Simulation summary

At the r2SCAN+rVV10 level, trisilylamine adsorbed on amorphous SiO2 with 4.1 OH per nm² (coverage 0.69 per nm², intact) (remark: one small patch, and a learned potential made the glass; the surface is metastable, as it has a lower form) shows a min. nonbonded d(H···H), adsorbate-surface of 1.68 Å and a largest Si-H bond length change upon adsorption of 0.014 Å.
According to HSE06-D3(BJ)//r2SCAN+rVV10, the reaction [C2H3O2]* + Mo(MeCp)(CO)2(NO) → [C2H3O2]Mo(MeCp)(CO)(NO)* + CO (Mo(MeCp)(CO)2(NO) = dicarbonyl(methylcyclopentadienyl)(nitrosyl)molybdenum) at a full inhibitor layer of acetic acid (bound by AcOH + OH* → C2H3O2* + H2O; 5.4 per nm²), less one molecule per cell, on a-Al₂O₃ with a surface OH coverage of 7.2 per nm² (in-plane cell area 1.11 nm²) (remark: not checked against measurements; one patch of a glass that a learned potential made; the reference layer relaxed to a lower form; the slab has a lower form) has a ΔE, separated reactants → adsorbed products of 0.37 eV and a reaction energy between isolated reactants and isolated products of 0.58 eV.
According to PBE0-D3(BJ)//ωB97X-D3(BJ), gaseous RuH2Cl2 (name: dichlorodihydridoruthenium) (remark: the singlet is spin-contaminated, so the true gap is probably about twice this) has a ΔE_elec(singlet − triplet) of 0.33 eV.
At the DFT-r2SCAN level, an O atom (bonded to 2 In, 1 Ga and 1 Zn; 3.76 Å from the defect) at an O vacancy holding two H (charge +2; as one H on metal and a hydroxyl; the missing O was bonded to 2 Ga and 1 Zn; nearest metals Ga at 1.8 Å, Zn at 1.9 Å, Ga at 2.4 Å, In at 2.8 Å and Zn at 3.6 Å) in non-crystalline InGaZnO₄ formed by cooling at 270 kelvin per picosecond (remark: such values missed their lab check; a learned potential made the glass; includes a lasting rearrangement of the glass) shows a ¹⁷O quadrupolar coupling constant C_Q of -3.16 MHz and a quadrupolar asymmetry parameter η_Q of 0.29.
According to TASK, a C DB backed by three Si atoms near the 4H-SiC(112̄0)/SiO₂ interface (d = 0.9 Å into 4H-SiC from interface 2) (remark: one site in one model; one charge is only metastable; the same calculation in HSE06 failed its lab check) has an E(+1/0) − E_V in terms of the 4H-SiC valence band edge of -0.24 eV.
According to r2SCAN+rVV10, an unsupported (010) thin film of polar orthorhombic HfO₂ (space group Pmn21) with a thickness of 5 metal-atom layers (hkl relative to a 3.4 Å × 5.1 Å × 3.8 Å cell, unpassivated) (remark: not checked against measurements) has a vertical distance from cation layer 1 to cation layer 2, counted from the face where the vacuum level is higher of 2.461 Å, a vertical distance from cation layer 2 to cation layer 3, counted from the face where the vacuum level is higher of 2.706 Å, a vertical distance from cation layer 3 to cation layer 4, counted from the face where the vacuum level is higher of 2.443 Å and a vertical distance from cation layer 4 to cation layer 5, counted from the face where the vacuum level is higher of 2.849 Å.
According to DFT-r2SCAN, wurtzite Al₀.₈₃Sc₀.₁₇N containing 8.33 at.% indium relative to total cations (unstressed single-domain crystal, disorder represented by a single Al₃₆Sc₈In₄N₄₈ quasirandom cell) (remark: the same calculation in r2SCAN+rVV10 missed its lab check) has a piezoelectric tensor component d33 of 9.4 pm/V, a piezoelectric tensor component d31 of -3.7 pm/V, a piezoelectric tensor component d15 of -3.0 pm/V and a piezoelectric strain coefficient d33,f of a laterally clamped film, along c of 6.25 pm/V.
At the DFT-r2SCAN level, a Ga atom (neighbours O at 1.86, 1.87 and 1.87 Å; nearest metal Ga at 2.94 Å; 1.53 Å from the defect) with the most spin in its sphere at an O vacancy (charge +1; the missing O was bonded to 2 Ga and 1 Zn; nearest metals Ga at 1.5 Å, Zn at 2.3 Å, Ga at 2.4 Å, Ga at 3.0 Å and Zn at 3.5 Å) in amorphous oxide of Ga and Zn in the atomic ratio 5:1 (remark: a learned potential made the glass; this form is never the stable one in HSE06) shows a site-projected s spin magnetisation (PAW sphere) of 0.144 electrons, a p-orbital spin population in the atom's PAW sphere of 0.138 electrons and a d contribution to the atomic spin moment inside the PAW sphere of 0.001 electrons.
According to transition-state theory on rev-vdW-DF2//r2SCAN+rVV10, the reaction NH3 → NH2* + H* on bare Mo(110) (1.12 nm² cell, gas at 10 Pa) (remark: this method missed its lab check on sticking probabilities) has an Arrhenius activation energy E_a with the adsorbed state as initial state, T = 250 °C of 0.58 eV, a common logarithm of the forward reaction rate coefficient (per second, from the adsorbed state) at 250 °C of 6.2, a log k_b (base 10, backward reaction, s⁻¹) at 250 °C of -2.2 and a decadic logarithm of the reaction probability per incident molecule at 250 °C of -0.1.
At the DFT-PBEsol level, tetragonal (P42/nmc) Hf0.5Zr0.5O2 with Mg on 3.12% of the cation sites and compensating vacancies on 1.56% of the O sites (clamped to the polar phase's (001) plane at +1% biaxial strain, in its own lowest orientation, one quasi-random Zr16Hf15MgO63 cell) (remark: not checked against measurements; the tetragonal cell is distorted, and is tetragonal only on average) shows a tr(ε_∞)/3 of 5.24.
At the r2SCAN+rVV10 level, the reaction Si(nPr)(OMe)3 → C6H15O3Si* + H* (by C-H scission; Si(nPr)(OMe)3 = trimethoxy(propyl)silane) on clean (001) surface of C54-type TiSi₂ (in-plane cell area 1.57 nm²) (remark: this method missed its lab check on barriers; a lower, reacted state exists; includes a rearrangement of the surface; the slab has a lower form) shows an E_TS − E_IS, with the adsorbed state as initial state (IS) of 1.30 eV.
At the rev-vdW-DF2 level, the reaction Ir(hfac)* + O* → Ir* + CF3C(O)2CHC(CF3)O* on Ir(211) (hfac: hexafluoroacetylacetonate) (remark: the barrier may be too low, as DFT didn't follow the whole path; a much lower path may exist) shows a transition-state Ir–O bond length for the bond being broken of 2.87 Å, a r(C···O) of the newly forming bond in the transition structure of 1.75 Å, a rigid-slab imaginary frequency at the first-order saddle point, given as a positive number of 247 cm^-1, a net atomic Bader charges summed over the adsorbate in the transition state of -1.58 e and a ZPE difference between transition state and initial state of -0.03 eV.
At the rev-vdW-DF2 level, the decomposition of adsorbed SiCl₂ to adsorbed SiCl and adsorbed Cl on silicon-terminated TiSi(210) (indexed with b < c < a) shows a transition-state Cl–Si bond length for the bond being broken of 2.88 Å, a rigid-slab imaginary frequency at the first-order saddle point, given as a positive number of 88 cm^-1, a net atomic Bader charges summed over the adsorbate in the transition state of -0.83 e and a ZPE difference between transition state and initial state of -0.02 eV.
At the ωB97M-V/SMD//B3LYP-D4 level, the aqueous cleavage of the Ga-O bond of Ga(OH)2(H2O)-OSn(OH)3 (a cluster model of an oxide of In, Ga, Zn or Sn, such as IGZO or ITO) by F⁻ (3 additional explicit H₂O, etchant at 1 mol L⁻¹, path starting with binding of the new group at the metal center) (remark: this method missed its lab check; the metal has fewer neighbors than in many solids, so may react far more easily than its film; the metal may hold too few waters; ωB97M-V's barriers on metals are below measured ones; forms with a further bridge, which can be much lower, were left out) shows a maximum Gibbs energy rise from the reactants or any minimum to a later transition state at 25 °C of 22.6 kJ/mol and a log10 of the pseudo-first-order Eyring rate constant per bond in s⁻¹ at 25 °C and 1 mol/L etchant of 8.8.
At the HISS level, an unsaturated Ga bond with As_2O back-bonds near the interface of Al₂O₃ on cation-terminated In₀.₅Ga₀.₅As(001) (0.5 Å into the In0.5Ga0.5As from interface 1, the upper cation-terminated (001) face of In0.5Ga0.5As against Al2O3, total charge 0, reaction: Ga• + H2 → Ga-H + H) (remark: one path at one site in one model; the released atom ends up bonded, not free; not checked against measurements) shows an initial-state energy relative to the isolated neutral dangling bond and gas-phase H₂ of 0.02 eV, an apparent activation energy relative to the separated neutral dangling bond and gas-phase H₂ of 0.96 eV and a reaction energy from isolated reactants to isolated products of 1.35 eV.
According to rev-vdW-DF2//r2SCAN+rVV10, the reaction O-H* + GaMe3 → O-GaMe2* + CH4 (first ligand exchange) on hydroxylated monoclinic ZrO2(-111), with 2.3 terminal OH, 2.3 bridging OH and 2.3 H2O per nm² (in-plane supercell area 1.33 nm²) (remark: not checked against measurements; other bonds change too) has an adsorption energy before reaction, E(adsorbed) − E(separated) of -0.82 eV.
According to DFT-r2SCAN, an O atom (bonded to 1 In, 1 Ga and 2 Zn; 3.00 Å from the defect) at an O vacancy holding two H (charge +2; as one H on metal and a hydroxyl; the missing O was bonded to 2 In and 1 Zn; nearest metals In at 2.0 Å, In at 2.1 Å, Zn at 2.3 Å, In at 3.2 Å and Zn at 3.3 Å) in In-Ga-Zn oxide (amorphous, 5:1:3 metal atomic ratio) (remark: not checked against measurements; a learned potential made the glass; without the cell's charged background, about 0.2 eV higher per unit of positive charge; with the core hole its sign may differ) has a ΔE_B(O 1s, initial state) with respect to the pristine-film O average of -0.22 eV and a change in the atom's initial-state O 1s binding energy on introducing the defect of 0.09 eV.
According to DFT-r2SCAN, a Si dangling bond (backed by three Si, a centre of the Pb family) near the interface of SiO2 on Si(001) (model 2) (1.2 Å into the Si from interface 2, total charge 0, reaction: Si-H + HF → Si-F + H2) (remark: one path at one site in one model; the products have a lower arrangement; not checked against measurements) has an energy of the final configuration relative to an isolated uncharged passivated centre and one HF molecule in vacuum of -0.38 eV.
At the harmonic transition-state theory on RPBE//rev-vdW-DF2 level, the conversion of NH₃* and Br* to NH₂* and HBr* on the mixed Mo–N termination of β-Mo₂N(001) (remark: the program warned about an electronic state) shows a log₁₀(k_1/s⁻¹), forward step, per site with θ = 1 for each adsorbed reactant, T = 200 °C of -8.0, a log₁₀(k_1/s⁻¹), forward step, per site with θ = 1 for each adsorbed reactant, T = 300 °C of -4.6 and a log₁₀(k_1/s⁻¹), forward step, per site with θ = 1 for each adsorbed reactant, T = 400 °C of -2.2.
At the ωB97M-V//PBE0-D3(BJ) level, the gas-phase reaction BiH2Br → BiH + HBr (remark: not checked against measurements; spin-orbit coupling is treated only roughly) shows a ΔH_298K for the reaction of 89.5 kJ/mol, a reaction Gibbs free energy at 298 K and 1 bar of 56 kJ/mol, a reaction Gibbs free energy at 500 K and 1 bar of 33 kJ/mol and a reaction Gibbs free energy at 700 K and 1 bar of 10 kJ/mol.
At the CCSD(T)//ωB97X-D3(BJ) level, gaseous WF2(NH2) (name: amidodifluorotungsten) (remark: not checked against measurements) shows an E(neutral) − E(anion) at the anion's equilibrium geometry of 1.00 eV.
According to r2SCAN+rVV10, HfCl4 adsorbed on a full inhibitor layer of benzoic acid (bound by PhCOOH + NH2* → C7H5O2* + NH3; 4.3 per nm²), less one molecule per cell, on a-Si₃N₄ slab terminated by NH₂ (4.3 nm⁻²) and NH (4.3 nm⁻²) (in-plane cell area 1.16 nm²) (remark: not checked against measurements; one patch of a glass that a learned potential made; the slab has a lower form) has a molecular E_ads, negative for exothermic adsorption of -0.61 eV.
According to r2SCAN ΔSCF on HSE06 geometries, a Hf atom (bonded to 6 O at 2.02 to 2.27 Å and 1 F at 2.19 Å; bonded to the added F; 2.2 Å into the amorphous HfO2 from the interface) at an O vacancy with added 2 F (charge +2; 0.9 Å into the amorphous HfO2 from the interface) in a stack of bilayer of a-HfO₂ on top of a-InGaZnO₄ (remark: atoms' shifts narrowly missed their lab check; one small model of the interface; includes a wider rearrangement of the stack; atoms move off their sites; the frozen core made Hf's shifts 21% too large in test molecules) has a Hf 4f chemical shift from the average binding energy in the bulk-like region of the amorphous HfO₂ in the absence of the defect of 0.26 eV.
According to HISS, the N-for-O substitution in amorphous In-Zn oxide with 1 In to every 2 Zn (O site originally coordinated by two Zn at 1.95 and 1.98 Å and two In at 2.17 and 2.28 Å) (remark: a learned potential made the glass; not checked against measurements, and a related check on crystals missed; one site in one model) has a reaction energy E_r for occupying the vacant O site from ½N₂ (charge state going from 0 to -1, electron chemical potential at the CBM, negative if downhill) of 0.91 eV and a reaction energy E_r for occupying the vacant O site from ½N₂ (charge state going from +2 to -1, electron chemical potential at the CBM, negative if downhill) of 2.38 eV.